First-principles data

Calculations on the (111) facet of Nb-Cd compound NbCd3 [Pm-3m] (9.8 Å thick layer) with GGA-PBEsol yield a surface energy of 1.50 J/m2.
Calculations on an I dopant on a Te site (I_Te) (site 1 of 2) in Pt3Se4Te2 [P3m1] (on 1 of 8 sublattice sites) with PBE+D3(BJ) yield a substitution energy of 0.55 eV.
With GGA-PBE, we obtain for a neutral O vacancy defect (v_O) (site 3 of 4) in Bi2Al4O9 (bismuth aluminum oxide) [Pbam] (relative to the pure elements, supercell of 30 atoms) a formation energy of 4.65 eV.
Calculations on the (11-20) facet of InGaMgO4 (indium gallium magnesium oxide) [R3m] (5.0 Å thick layer) with r2SCAN meta-GGA yield an electron affinity of 3.91 eV.
With r2SCAN meta-GGA, we obtain for Cd3SeS2 [Imm2] a mean electron effective mass of 0.13 m_e.
With HSE06@PBE, we obtain for an isolated sheet of Sn2SeTe [P21/m] (1-layer) a calculated band gap of 1.27 eV.
With GGA-PBE, we obtain for Ga10AlInP10As2 [P1] (remark: doubtful: it includes the strain energy of another functional's geometry) a formation energy of -0.24 eV/atom.
With r2SCAN meta-GGA, we obtain for the (010) facet of GaAl2As3 (gallium aluminum arsenide) [Imm2] (12.1 Å thick layer) an electron affinity of 4.14 eV.
Calculations on a Hf dopant on a Ta site (Hf_Ta) (6-fold site) in Ta3CN2 [Cm] (on 1 of 18 sublattice sites) with GGA-PBE (remark: doubtful) yield a substitution energy of -0.13 eV.
With GGA-PBE, we obtain for a P dopant on a N site (P_N) (site 2 of 4) in TiMo7N8 (titanium molybdenum nitride) [P3m1] (on 1 of 16 sublattice sites) a density of states within about 0.4 eV of the Fermi level of 0.458 states/eV per atom.
Calculations on a slab model of the (110) surface of Mg-Rh compound MgRh (≈11 Å thick, Rh → Ir substitution at the outermost Rh sites) with GGA-PBE yield a calculated band gap of 0.00 eV.
Calculations on a slab model of the (11-20) surface of niobium nitride (NbN) (≈8 Å thick, Nb → Hf substitution at the outermost Nb sites) with r²SCAN+SOC yield a work function of 4.05 eV.
With GGA-PBE, we obtain for MgCd3Zn2S6 (magnesium cadmium zinc sulfide) [P3m1] a lattice constant a of 4.045 Å and a lattice constant c of 19.99 Å.
With PET-OMAD-S (machine-learned potential), we obtain for Bi substituting for Cd in CdHg2ZnTe4 [I-4] (1 in 4) a substitution energy of 1.17 eV.
With GGA-PBEsol, we obtain for Sc3In2N5 (scandium indium nitride) [I4/mmm] (remark: doubtful: it includes the strain energy of another functional's geometry) a formation energy of -1.34 eV/atom.
With PET-OMat-S (machine-learned potential), we obtain for a Ge dopant on an Al site (Ge_Al) in Co-Ti-Al compound Co4Ti3Al [Im-3m] (on 1 of 4 sublattice sites) a substitution energy of 0.63 eV.